Computed values

When MnPdAs [P-62m] is calculated with r2SCAN, the energy gain of noncollinear order over the lowest collinear state is 0.0 meV per magnetic atom, the noncollinear stabilization energy with the crystal structure held fixed is 0.0 meV per magnetic atom, the energy gain of noncoplanar order over the lowest coplanar or collinear state is 0.0 meV per magnetic atom, the energy gain ΔE of the lowest spin order identified, collinear or noncollinear, vs. the candidate's own order is 0.0 meV per magnetic atom, the resultant moment per magnetic site with spin orientations relaxed is 4.07 μ_B and the magnetisation with non-collinear order allowed is 0.98 T.